Calculated properties

crystal; symmetry; theory; shear modulus [GPa]; Young's modulus [GPa]; Poisson ratio; density [g/cm³]; hydrostatic bulk modulus [GPa]; universal anisotropy index
SrIn2CrF8; P-1; r²SCAN+U; 23.4; 58.8; 0.26; 4.79; 31.0; 2.6